Within PBEsol+DMFT, S substituting for O (4-fold site) in Co4B6O13 in I-43m (1 in 26) (remark: not the ground state) is found to have a maximum PM-phase persistent d-shell moment of 2.881 Bohr magnetons and an instantaneous d-shell moment (maximum over sites) of 2.902 Bohr magnetons.